compound & space group & functional & density [g/cm³] & energy above competing phases [meV/atom] & cohesive energy [eV/atom] \\
\hline
LiGeO2F & C2/m & r²SCAN+rVV10 & 4.63 & 72 & 4.80 \\